Computed values

orthorhombic V₁₆Se₁₅S [No. 42] was studied in DFT-r2SCAN, where its bulk modulus equals 86 GPa.
Within DFT-HSE06, orthorhombic Cu₂Tl₂S₃ [No. 62] is found to have a theoretical least direct gap of 0.85 eV and a theoretical band gap with spin-orbit coupling of 0.85 eV.
Within DFT-r2SCAN, L21 SnNiRh₂ is found to have a density of 11.00 g/cm³ and a cohesive energy of 4.97 eV/atom.
orthorhombic AuY₃ [No. 62] was studied in DFT-PBEsol, where its volume equals 27.4 Å³ per atom.
orthorhombic RhBa₄ [No. 65] was studied in r2SCAN+rVV10, where its surface energy of the lowest termination of the easiest face equals 0.30 J/m² and its work function of the lowest termination of the easiest face equals 2.43 eV.
Within a calculation of effective masses (r2SCAN on HSE06's structure, without spin-orbit coupling), Mg2GeSiN4 [Pmn21] is found to have a density-of-states mass of the electrons of 0.32 mₑ, a density-of-states mass of the holes of 4.53 mₑ, a mean hole mass of 1.61 mₑ, an electrons' least distance to the next band, among the states near their edge of 1.63 eV, an electron mass in the lightest direction of 0.23 mₑ and an electron mass in the heaviest direction of 0.40 mₑ.
Within DFT-r2SCAN, a neutral v_C center in hexagonal Ta₃SiC₂ [No. 194] (C-rich) is found to have a formation energy of 0.57 eV.
monoclinic In₂K₂Te₃ [No. 12] was studied in r2SCAN+rVV10, where its bulk modulus equals 21 GPa.